La2MoMnSi2C (space group Cm, monoclinic) was studied in r2SCAN meta-GGA (remark: metallic, and in good metals electrons carry most of the heat), where its B/G ratio equals 1.61, its longitudinal wave velocity equals 4.68 km s⁻¹, its transverse elastic wave velocity vt equals 2.73 km s⁻¹, its average sound speed v_avg equals 3.03 km s⁻¹, its Debye temp. equals 333 K and its minimum lattice thermal conductivity κ_min equals 0.77 W m⁻¹ K⁻¹.

Within r2SCAN meta-GGA, ThCd2 (space group P6/mmm) (remark: metallic, and in good metals electrons carry most of the heat) is found to have a B/G ratio of 1.87, a longitudinal wave velocity of 3.51 km s⁻¹, a transverse elastic wave velocity vt of 1.96 km s⁻¹, an average sound speed v_avg of 2.19 km s⁻¹, a Debye temp. of 221 K and a minimum lattice thermal conductivity κ_min of 0.48 W m⁻¹ K⁻¹.

C4H8N10O2 (space group P-1, triclinic) was studied in r2SCAN+rVV10, where its B/G ratio equals 2.00, its longitudinal wave velocity equals 5.23 km s⁻¹, its transverse elastic wave velocity vt equals 2.87 km s⁻¹, its average sound speed v_avg equals 3.20 km s⁻¹, its Debye temp. equals 459 K and its minimum lattice thermal conductivity κ_min equals 1.4 W m⁻¹ K⁻¹.

Ca5CuZn4 (space group P4/mmm, tetragonal) was studied in r2SCAN meta-GGA (remark: metallic, and in good metals electrons carry most of the heat), where its B/G ratio equals 1.70, its longitudinal wave velocity equals 4.28 km s⁻¹, its transverse elastic wave velocity vt equals 2.46 km s⁻¹, its average sound speed v_avg equals 2.73 km s⁻¹, its Debye temp. equals 282 K and its minimum lattice thermal conductivity κ_min equals 0.62 W m⁻¹ K⁻¹.

FeSiB (space group C2/m, monoclinic) was studied in r2SCAN meta-GGA (remark: metallic, and in good metals electrons carry most of the heat), where its B/G ratio equals 1.36, its longitudinal wave velocity equals 8.95 km s⁻¹, its transverse elastic wave velocity vt equals 5.45 km s⁻¹, its average sound speed v_avg equals 6.02 km s⁻¹, its Debye temp. equals 832 K and its minimum lattice thermal conductivity κ_min equals 2.4 W m⁻¹ K⁻¹.

Within r2SCAN meta-GGA, AlF3 (space group P4/nmm) is found to have a B/G ratio of 1.51, a longitudinal wave velocity of 8.61 km s⁻¹, a transverse elastic wave velocity vt of 5.10 km s⁻¹, an average sound speed v_avg of 5.65 km s⁻¹, a Debye temp. of 742 K and a minimum lattice thermal conductivity κ_min of 2.0 W m⁻¹ K⁻¹.

TiFeRh6 (space group P4/mmm, tetragonal) was studied in r2SCAN meta-GGA (remark: metallic, and in good metals electrons carry most of the heat), where its B/G ratio equals 1.90, its longitudinal wave velocity equals 6.23 km s⁻¹, its transverse elastic wave velocity vt equals 3.47 km s⁻¹, its average sound speed v_avg equals 3.86 km s⁻¹, its Debye temp. equals 480 K and its minimum lattice thermal conductivity κ_min equals 1.3 W m⁻¹ K⁻¹.

KGaAs2O7 (space group P-1) was studied in r2SCAN meta-GGA, where its B/G ratio equals 1.42, its longitudinal wave velocity equals 5.08 km s⁻¹, its transverse elastic wave velocity vt equals 3.06 km s⁻¹, its average sound speed v_avg equals 3.39 km s⁻¹, its Debye temp. equals 420 K and its minimum lattice thermal conductivity κ_min equals 1.1 W m⁻¹ K⁻¹.

Nb2VSb (space group Ama2, orthorhombic) was studied in r2SCAN meta-GGA (remark: metallic, and in good metals electrons carry most of the heat), where its B/G ratio equals 1.98, its longitudinal wave velocity equals 5.72 km s⁻¹, its transverse elastic wave velocity vt equals 3.14 km s⁻¹, its average sound speed v_avg equals 3.50 km s⁻¹, its Debye temp. equals 403 K and its minimum lattice thermal conductivity κ_min equals 1.0 W m⁻¹ K⁻¹.

C2H10F7N2Ta (space group C2/c) was studied in r2SCAN+rVV10, where its B/G ratio equals 2.80, its longitudinal wave velocity equals 3.38 km s⁻¹, its transverse elastic wave velocity vt equals 1.66 km s⁻¹, its average sound speed v_avg equals 1.86 km s⁻¹, its Debye temp. equals 265 K and its minimum lattice thermal conductivity κ_min equals 0.85 W m⁻¹ K⁻¹.

ZrMn2Ga5 (space group I4/mmm, tetragonal) was studied in r2SCAN meta-GGA (remark: metallic, and in good metals electrons carry most of the heat), where its B/G ratio equals 1.40, its longitudinal wave velocity equals 5.08 km s⁻¹, its transverse elastic wave velocity vt equals 3.07 km s⁻¹, its average sound speed v_avg equals 3.40 km s⁻¹, its Debye temp. equals 406 K and its minimum lattice thermal conductivity κ_min equals 1.0 W m⁻¹ K⁻¹.

Sr4MnAs4 (space group P4_2/nmc, tetragonal) was studied in r2SCAN+rVV10 (remark: metallic, and in good metals electrons carry most of the heat), where its B/G ratio equals 1.89, its longitudinal wave velocity equals 4.19 km s⁻¹, its transverse elastic wave velocity vt equals 2.33 km s⁻¹, its average sound speed v_avg equals 2.60 km s⁻¹, its Debye temp. equals 252 K and its minimum lattice thermal conductivity κ_min equals 0.52 W m⁻¹ K⁻¹.

CaY2CBi (space group P4/mmm, tetragonal) was studied in r2SCAN meta-GGA (remark: metallic, and in good metals electrons carry most of the heat), where its B/G ratio equals 1.31, its longitudinal wave velocity equals 4.80 km s⁻¹, its transverse elastic wave velocity vt equals 2.95 km s⁻¹, its average sound speed v_avg equals 3.26 km s⁻¹, its Debye temp. equals 335 K and its minimum lattice thermal conductivity κ_min equals 0.71 W m⁻¹ K⁻¹.

LiUF5 (space group I4_1/a, tetragonal) was studied in r2SCAN+U, where its B/G ratio equals 1.87, its longitudinal wave velocity equals 4.73 km s⁻¹, its transverse elastic wave velocity vt equals 2.64 km s⁻¹, its average sound speed v_avg equals 2.94 km s⁻¹, its Debye temp. equals 374 K and its minimum lattice thermal conductivity κ_min equals 1.0 W m⁻¹ K⁻¹.

Within r2SCAN+U, Cs2CoF6 (space group Fm-3m) is found to have a B/G ratio of 2.67, a longitudinal wave velocity of 2.65 km s⁻¹, a transverse elastic wave velocity vt of 1.32 km s⁻¹, an average sound speed v_avg of 1.49 km s⁻¹, a Debye temp. of 164 K and a minimum lattice thermal conductivity κ_min of 0.41 W m⁻¹ K⁻¹.

SrMg2InSi (space group I4mm) was studied in r2SCAN meta-GGA (remark: metallic, and in good metals electrons carry most of the heat), where its B/G ratio equals 1.29, its longitudinal wave velocity equals 5.10 km s⁻¹, its transverse elastic wave velocity vt equals 3.15 km s⁻¹, its average sound speed v_avg equals 3.47 km s⁻¹, its Debye temp. equals 353 K and its minimum lattice thermal conductivity κ_min equals 0.74 W m⁻¹ K⁻¹.

Within r2SCAN meta-GGA, Y3Ga4Al7 (space group C2/m) (remark: metallic, and in good metals electrons carry most of the heat) is found to have a B/G ratio of 1.83, a longitudinal wave velocity of 5.56 km s⁻¹, a transverse elastic wave velocity vt of 3.13 km s⁻¹, an average sound speed v_avg of 3.48 km s⁻¹, a Debye temp. of 390 K and a minimum lattice thermal conductivity κ_min of 0.93 W m⁻¹ K⁻¹.

Ca3RuC4 (space group C2/m, monoclinic) was studied in r2SCAN meta-GGA (remark: metallic, and in good metals electrons carry most of the heat), where its B/G ratio equals 2.47, its longitudinal wave velocity equals 5.73 km s⁻¹, its transverse elastic wave velocity vt equals 2.94 km s⁻¹, its average sound speed v_avg equals 3.29 km s⁻¹, its Debye temp. equals 390 K and its minimum lattice thermal conductivity κ_min equals 1.0 W m⁻¹ K⁻¹.

Within r2SCAN meta-GGA, Sc3RuC4 (space group Immm, orthorhombic) (remark: metallic, and in good metals electrons carry most of the heat) is found to have a B/G ratio of 1.59, a longitudinal wave velocity of 8.31 km s⁻¹, a transverse elastic wave velocity vt of 4.86 km s⁻¹, an average sound speed v_avg of 5.39 km s⁻¹, a Debye temp. of 711 K and a minimum lattice thermal conductivity κ_min of 2.0 W m⁻¹ K⁻¹.

Within r2SCAN meta-GGA, Au7P10I (space group P-31m, trigonal) is found to have a B/G ratio of 2.27, a longitudinal wave velocity of 4.28 km s⁻¹, a transverse elastic wave velocity vt of 2.25 km s⁻¹, an average sound speed v_avg of 2.52 km s⁻¹, a Debye temp. of 272 K and a minimum lattice thermal conductivity κ_min of 0.64 W m⁻¹ K⁻¹.

Ba2CoTeO6 (space group Fm-3m, cubic) was studied in r2SCAN+U, where its B/G ratio equals 1.98, its longitudinal wave velocity equals 5.70 km s⁻¹, its transverse elastic wave velocity vt equals 3.13 km s⁻¹, its average sound speed v_avg equals 3.49 km s⁻¹, its Debye temp. equals 436 K and its minimum lattice thermal conductivity κ_min equals 1.2 W m⁻¹ K⁻¹.

AgAl5S8 (space group F-43m, cubic) was studied in r2SCAN meta-GGA, where its B/G ratio equals 2.51, its longitudinal wave velocity equals 6.62 km s⁻¹, its transverse elastic wave velocity vt equals 3.38 km s⁻¹, its average sound speed v_avg equals 3.78 km s⁻¹, its Debye temp. equals 426 K and its minimum lattice thermal conductivity κ_min equals 1.1 W m⁻¹ K⁻¹.

CsFeMo2O8 (space group P-3) was studied in r2SCAN+U, where its B/G ratio equals 0.91, its longitudinal wave velocity equals 3.11 km s⁻¹, its transverse elastic wave velocity vt equals 2.08 km s⁻¹, its average sound speed v_avg equals 2.27 km s⁻¹, its Debye temp. equals 256 K and its minimum lattice thermal conductivity κ_min equals 0.58 W m⁻¹ K⁻¹.

La2Pt3InSi4 (space group P-4m2, tetragonal) was studied in r2SCAN meta-GGA (remark: metallic, and in good metals electrons carry most of the heat), where its B/G ratio equals 2.28, its longitudinal wave velocity equals 4.73 km s⁻¹, its transverse elastic wave velocity vt equals 2.49 km s⁻¹, its average sound speed v_avg equals 2.78 km s⁻¹, its Debye temp. equals 310 K and its minimum lattice thermal conductivity κ_min equals 0.76 W m⁻¹ K⁻¹.

SrCaMnGaO5 (space group C2, monoclinic) was studied in r2SCAN+U, where its B/G ratio equals 2.05, its longitudinal wave velocity equals 6.74 km s⁻¹, its transverse elastic wave velocity vt equals 3.67 km s⁻¹, its average sound speed v_avg equals 4.09 km s⁻¹, its Debye temp. equals 521 K and its minimum lattice thermal conductivity κ_min equals 1.4 W m⁻¹ K⁻¹.

FeCo6Pt (space group C2/m, monoclinic) was studied in r2SCAN meta-GGA (remark: metallic, and in good metals electrons carry most of the heat), where its B/G ratio equals 2.68, its longitudinal wave velocity equals 5.31 km s⁻¹, its transverse elastic wave velocity vt equals 2.65 km s⁻¹, its average sound speed v_avg equals 2.97 km s⁻¹, its Debye temp. equals 391 K and its minimum lattice thermal conductivity κ_min equals 1.1 W m⁻¹ K⁻¹.

Within r2SCAN meta-GGA, Ca2AgGaF8 (space group Cmmm, orthorhombic) is found to have a B/G ratio of 3.67, a longitudinal wave velocity of 5.12 km s⁻¹, a transverse elastic wave velocity vt of 2.29 km s⁻¹, an average sound speed v_avg of 2.58 km s⁻¹, a Debye temp. of 314 K and a minimum lattice thermal conductivity κ_min of 0.90 W m⁻¹ K⁻¹.

MgCu2Zn (space group Fm-3m, cubic) was studied in r2SCAN meta-GGA (remark: metallic, and in good metals electrons carry most of the heat), where its B/G ratio equals 2.56, its longitudinal wave velocity equals 4.84 km s⁻¹, its transverse elastic wave velocity vt equals 2.45 km s⁻¹, its average sound speed v_avg equals 2.75 km s⁻¹, its Debye temp. equals 343 K and its minimum lattice thermal conductivity κ_min equals 0.95 W m⁻¹ K⁻¹.

Within r2SCAN meta-GGA, SrPt4ZnSb (space group R-3, rhombohedral) (remark: metallic, and in good metals electrons carry most of the heat) is found to have a B/G ratio of 3.22, a longitudinal wave velocity of 3.93 km s⁻¹, a transverse elastic wave velocity vt of 1.84 km s⁻¹, an average sound speed v_avg of 2.07 km s⁻¹, a Debye temp. of 233 K and a minimum lattice thermal conductivity κ_min of 0.60 W m⁻¹ K⁻¹.

Within r2SCAN meta-GGA, Ca2NiCuP2 (space group P-6m2, hexagonal) (remark: metallic, and in good metals electrons carry most of the heat) is found to have a B/G ratio of 1.69, a longitudinal wave velocity of 6.20 km s⁻¹, a transverse elastic wave velocity vt of 3.57 km s⁻¹, an average sound speed v_avg of 3.96 km s⁻¹, a Debye temp. of 450 K and a minimum lattice thermal conductivity κ_min of 1.1 W m⁻¹ K⁻¹.

C16H18N2O (space group P-1, triclinic) was studied in r2SCAN+rVV10, where its B/G ratio equals 2.05, its longitudinal wave velocity equals 3.62 km s⁻¹, its transverse elastic wave velocity vt equals 1.97 km s⁻¹, its average sound speed v_avg equals 2.20 km s⁻¹, its Debye temp. equals 315 K and its minimum lattice thermal conductivity κ_min equals 0.97 W m⁻¹ K⁻¹.

Pb3Bi2Te2Se4 (space group R-3m, rhombohedral) was studied in r2SCAN+rVV10, where its B/G ratio equals 1.69, its longitudinal wave velocity equals 2.92 km s⁻¹, its transverse elastic wave velocity vt equals 1.68 km s⁻¹, its average sound speed v_avg equals 1.87 km s⁻¹, its Debye temp. equals 177 K and its minimum lattice thermal conductivity κ_min equals 0.36 W m⁻¹ K⁻¹.